Crystal; Space group; System; Functional; Remark; Highest phonon wavenumber at q = 0 (without LO–TO splitting) [cm-1]
Ag3Zn3Pt2La4; Fmm2; -; PET-OMAD-S (machine-learned potential); "doubtful: it relaxed to a cell whose proportions differ from the given one's by over 8%; without LO-TO splitting"; 180
Cd3Se2Te; Imm2; -; r²SCAN; without LO-TO splitting; 183
Sr2NaO2Br; R-3m; -; SevenNet-l3i5 (machine-learned potential); without LO-TO splitting; 452
TeSe2; C2/m; +2% uniaxial strain along [001], other dimensions held; r2SCAN+D3(BJ); without LO-TO splitting; 222
Mg2GeZn2O5; R3m; -; GGA-PBEsol; without LO-TO splitting; 584
FeFrF6; R-3; -; GGA-PBEsol; without LO-TO splitting; 663
Ca2ZnO3; P21/m; -; HSE; without LO-TO splitting; 547
MnCoO3; R3; same cell size and shape as CoNbO3; GGA-PBEsol; without LO-TO splitting; 484
La2AsTe; R-3m; -; SevenNet-l3i5 (machine-learned potential); without LO-TO splitting; 145
Be4SeTe3; P-4m2; at a pressure of 2 GPa; DFT-LDA; without LO-TO splitting; 584
PtSnZrS6; P3m1; sheared by +0.75% between the [1-100] and [0001] axes; rVV10; without LO-TO splitting; 339
SiGe7; P-4m2; -; DFT-LDA; without LO-TO splitting; 394
In2CCl2; P-3m1; -; GGA-PBEsol; without LO-TO splitting; 460
VCu3O3Te; R3m; -; HSE; without LO-TO splitting; 789
Cu2Cd2Ca3As4; P-3m1; -2.25% (11-20) biaxial strain, out-of-plane dimension fixed; PET-MAD-S 1.6+D3(BJ) (machine-learned potential); without LO-TO splitting; 249
NiCr2SnO6; R3; -; HSE; without LO-TO splitting; 680
Hf2TiZrO8; Immm; -; GGA-PBEsol; without LO-TO splitting; 795
CdKP; P6_3/mmc; -; GGA-PBEsol; without LO-TO splitting; 280
WCaS4; I4_1/a; -; GGA-PBEsol; without LO-TO splitting; 469
AlScCs2Te4; C2; -; r²SCAN; without LO-TO splitting; 339
AlTi3; I4/mmm; -; r²SCAN; without LO-TO splitting; 331
AlInPSb; P3m1; -; PET-OMat-S (machine-learned potential); without LO-TO splitting; 395
NiCoIn2Sb2; R3m; -; GGA-PBEsol; without LO-TO splitting; 198
FeC2N2S2; C2/m; [100] axis strained uniaxially by -1.5%; r2SCAN+rVV10; "not the ground state; without LO-TO splitting"; 2160
Al4Ni3Fe; P4/mmm; +2.4% (100) biaxial strain, out-of-plane dimension fixed; r²SCAN; without LO-TO splitting; 352
Hg4Se3Te; R3m; under biaxial strain of -2.4% in the (11-20) plane; Stillinger-Weber (force field); without LO-TO splitting; 217
Ni2In-type Co2Ge; -; -; SevenNet-l3i5 (machine-learned potential); without LO-TO splitting; 296
NiRh4; I4/m; at a pressure of 2.5 GPa; r²SCAN; without LO-TO splitting; 237
SnC; P42/mnm; -0.5% uniaxial strain along [001]; r²SCAN; without LO-TO splitting; 698
AgSr2; Pnnm; at a pressure of 1 GPa; HSE; without LO-TO splitting; 130
PbSn2Si5; P-42m; under uniaxial strain of -2.25% in the [001] direction, other dimensions fixed; r²SCAN; without LO-TO splitting; 437
Ca2PtInN; P4/mmm; -; HSE; without LO-TO splitting; 521